First-principles data

Task: estimate the DD-RSH-CAM result for an O monovacancy in Ba4O10PtTi2 (Cmce, no. 64) (Wyckoff position 8f (0, 0.23, 0.35)) (remark: further charges may be stable).
Answer: (+1/+2) charge transition level above the VBM 3.01 eV, (+1/+2) charge transition level below the CBM 2.14 eV, (0/+1) charge transition level above the VBM 3.28 eV and (0/+1) charge transition level below the CBM 1.88 eV

Q: What does DFT-r2SCAN give for a neutral Ca monovacancy in Ruddlesden-Popper Ca3O7Ru2 (8b lattice site, (x, y, z) = (0.19, 0.24, 0.12), Ca-rich chemical potential limit)?
A: The E_f (unrelaxed) is 6.93 eV and the total magnetic moment change ΔM is 2 Bohr magnetons.

Task: estimate the DFT-r2SCAN result for CoSi3Y3 (20-1) (C2/m, no. 12) (Y-terminated, with Y and YSi beneath).
Answer: half the trace of the surface stress tensor (tensile positive) 1.1 N/m

Task: estimate the DFT-r2SCAN result for a neutral Y monovacancy in FeGe3Ir4Y2 (P-4m2, no. 115) (Y-rich growth conditions).
Answer: formation enthalpy 4.34 eV

Task: estimate the r2SCAN with HSE06 band edges result for N on O's site in ScO2 (C2/m) (site 4i at 0.4 0 0.55) (remark: further charges may be stable).
Answer: (+1/+3) charge transition level above the VBM 0.07 eV, (+1/+3) charge transition level below the CBM 5.25 eV, (0/+1) charge transition level above the VBM 1.98 eV, (0/+1) charge transition level below the CBM 3.34 eV, (−1/0) charge transition level above the VBM 2.50 eV and (−1/0) charge transition level below the CBM 2.81 eV

Q: What does DFT-r2SCAN give for Ge6La4Mg7 (100) (C2/m, no. 12) (La-terminated, with Mg beneath)?
A: The outward relaxation of surface La atoms relative to the slab center is -0.09 Å.

Task: estimate the DFT-r2SCAN result for a randomly mixed alloy of Y0.967Ru0.033N (Fm-3m, no. 225).
Answer: average volume per atom 14.5 Å³/atom

Task: estimate the r2SCAN+rVV10 with HSE06 band edges result for a S monovacancy in CsKS3Zr (C2/c, no. 15) (Wyck. 4e, frac. coords 0 0.79 0.25, defect's lowest-energy growth limit) (remark: further charges may be stable).
Answer: formation energy in the +2 charge state with the Fermi level at the valence band maximum -2.65 eV, formation energy in the +1 charge state with the Fermi level at the valence band maximum -0.98 eV and formation energy in the 0 charge state with the Fermi level at the valence band maximum 1.37 eV

Q: What does DFT-r2SCAN give for the (01-12) surface of Y4RhIr2 (R-3m) (ending in half a plane of Rh over 2 Y)?
A: The specific surface energy is 1.26 J/m².

Q: What does r2SCAN+rVV10 give for BrI2In (P1, no. 1)?
A: The formation energy is -0.74 eV/atom.

Task: estimate the r2SCAN with HSE06 band edges result for Be on B's site in Ba2Ca(BO3)2 (C2/m) (remark: further charges may be stable).
Answer: number of unpaired spins in charge state 0 1 and number of unpaired spins in charge state -1 0.00

Task: estimate the r2SCAN+rVV10 result for CdSe2Zn (10-10) (P3m1, no. 156) (CdSe-terminated, with ZnSe beneath and, on the other side, ZnSe-terminated, with CdSe beneath).
Answer: avg. surface energy γ_s 0.41 J/m² and average of the principal surface stresses (mean of both faces, tension positive) 0.3 N/m